{"compound": "Cd2Zn6SeSTe6", "space_group": "Cm", "method": "DFT-HSE06", "energy of mixing from CdZn3SeTe3 and CdZn3STe3 in the R3m structure [meV/atom]": -0.153}